Calculations on molybdenum at the tungsten position (site 2 of 2) in WIrRh2 (Amm2, orthorhombic) (1 of 8 replaced) with HISS yield a density of states within about 0.4 eV of the Fermi level of 0.464 states/eV per atom.
Calculations on aluminum at the silicon position (next to 10 Ni) in CoNi7Si2Ge2 (Pm, monoclinic) (1 of 4 replaced) with HSE06 yield a substitution energy of 0.16 eV.